Simulation summary

## gallium zinc oxide (amorphous, 1 Ga per 1 Zn), Zn atom (bonded to 4 O; 3.65 Å from the defect) at interstitial H (charge -1; as H on metal; nearest metals Zn at 1.6 Å, Zn at 1.8 Å, Ga at 2.9 Å, Zn at 3.2 Å and Zn at 3.3 Å)
HSE06 on r2SCAN geometries results
remark: such values missed their lab check; a learned potential made the glass; usually not the lowest form at this charge
quadrupole coupling C_Q of ⁶⁷Zn: 20.6 MHz

## amorphous In-Ga-Zn-O (In:Ga:Zn = 2:1:3), Zn atom (bonded to 4 O; 2.96 Å from the defect) at interstitial H (charge -1; as H on metal; nearest metals Ga at 1.6 Å, In at 1.9 Å, Zn at 2.7 Å, Zn at 3.0 Å and Ga at 3.2 Å)
DFT-r2SCAN results
remark: such values missed their lab check; a learned potential made the glass; usually not the lowest form at this charge; the sign means little, as η is near 1
quadrupole coupling C_Q of ⁶⁷Zn: 10.3 MHz
field-gradient asymmetry η: 0.93

## indium zinc oxide (amorphous, 1 In per 5 Zn), Zn atom (bonded to 3 O; 3.05 Å from the defect) at an O vacancy (charge 0; the missing O was bonded to 1 In and 3 Zn; nearest metals Zn at 1.7 Å, Zn at 1.9 Å, Zn at 2.0 Å, In at 2.6 Å and Zn at 3.1 Å)
LAK on r2SCAN geometries results
remark: such values missed their lab check; a learned potential made the glass; it may ionize in a larger cell
quadrupole coupling C_Q of ⁶⁷Zn: 50.4 MHz

## amorphous In-Zn oxide (In:Zn = 1:3), Zn atom (bonded to 4 O at 1.92 to 2.00 Å), defect-free, quenched sample 5
r2SCAN with semicore states results
remark: such values missed their lab check; a learned potential made the glass
quadrupole coupling C_Q of ⁶⁷Zn: -15.3 MHz

## indium zinc oxide (amorphous, 5 In per 1 Zn), Zn atom (bonded to 4 O at 1.97 to 2.09 Å), defect-free, melt-quenched sample 3
r2SCAN with semicore states results
remark: such values missed their lab check; a learned potential made the glass
quadrupole coupling C_Q of ⁶⁷Zn: -23.7 MHz

## amorphous In-Ga-Zn-O (In:Ga:Zn = 3:1:1), Zn atom (bonded to 4 O at 1.93 to 2.09 Å), defect-free, melt-quenched sample 8
r2SCAN with semicore states results
remark: such values missed their lab check; a learned potential made the glass
quadrupole coupling C_Q of ⁶⁷Zn: 31.8 MHz

## gallium zinc oxide (amorphous, 1 Ga per 2 Zn), Zn atom (bonded to 3 O; to 4 O without the defect; 2.12 Å from the defect) at an O vacancy (charge +2; the missing O was bonded to 1 Ga and 2 Zn; nearest metals Zn at 2.1 Å, Zn at 2.1 Å, Ga at 2.5 Å, Zn at 2.9 Å and Zn at 3.3 Å)
DFT-r2SCAN results
remark: such values missed their lab check; a learned potential made the glass; includes a lasting rearrangement of the glass
quadrupole coupling C_Q of ⁶⁷Zn: 44.4 MHz
field-gradient asymmetry η: 0.46

## amorphous In-Ga-Zn oxide (In:Ga:Zn = 1:3:6), Zn atom (bonded to 4 O; 3.93 Å from the defect) at interstitial H (charge -1; as H on metal; nearest metals Zn at 1.6 Å, Zn at 1.7 Å, Zn at 2.8 Å, Zn at 2.8 Å and Ga at 2.9 Å)
LAK on r2SCAN geometries results
remark: such values missed their lab check; a learned potential made the glass; usually not the lowest form at this charge; includes a lasting rearrangement of the glass
quadrupole coupling C_Q of ⁶⁷Zn: 23.7 MHz

## gallium zinc oxide (amorphous, 1 Ga per 5 Zn), Zn atom (bonded to 5 O; 3.92 Å from the defect) at an O vacancy (charge +2; the missing O was bonded to 4 Zn; nearest metals Zn at 2.1 Å, Zn at 2.4 Å, Zn at 2.6 Å, Zn at 3.0 Å and Ga at 3.2 Å)
HSE06 on r2SCAN geometries results
remark: such values missed their lab check; a learned potential made the glass; includes a lasting rearrangement of the glass
quadrupole coupling C_Q of ⁶⁷Zn: -15.4 MHz

## amorphous In-Ga-Zn-O (In:Ga:Zn = 2:3:1), Zn atom (bonded to 3 O; to 4 O without the defect; 3.19 Å from the defect) at interstitial H (charge -1; as a hydroxyl; nearest metals Ga at 2.3 Å, In at 2.8 Å, In at 2.8 Å, In at 2.9 Å and Ga at 2.9 Å)
LAK on r2SCAN geometries results
remark: such values missed their lab check; a learned potential made the glass; metals trap two of the electrons, and in HSE06 such forms are almost never as stable as charge +1; includes a lasting rearrangement of the glass
quadrupole coupling C_Q of ⁶⁷Zn: 8.3 MHz

## indium zinc oxide (amorphous, 1 In per 2 Zn), Zn atom (bonded to 4 O at 1.91 to 2.07 Å), defect-free, melt-quenched sample 4
r2SCAN with semicore states results
remark: such values missed their lab check; a learned potential made the glass
quadrupole coupling C_Q of ⁶⁷Zn: -20.5 MHz

## gallium zinc oxide (amorphous, 2 Ga per 1 Zn), Zn atom (bonded to 4 O; 2.98 Å from the defect) at interstitial H (charge -1; as a hydroxyl; nearest metals Ga at 2.4 Å, Ga at 2.6 Å, Ga at 2.9 Å, Zn at 3.0 Å and Ga at 3.1 Å)
HSE06 on r2SCAN geometries results
remark: such values missed their lab check; a learned potential made the glass; metals trap two of the electrons
quadrupole coupling C_Q of ⁶⁷Zn: 20.7 MHz